Formula  Space group  Functional  Mass per unit volume [g/cm³]  Decomposition energy (negative if stable) [meV/atom]  E_coh per atom [eV atom⁻¹]  Density of states at the Fermi energy [per eV per atom]
Lu2PtAl3  P63/mmc  r2SCAN meta-GGA  9.45  29  5.05  0.65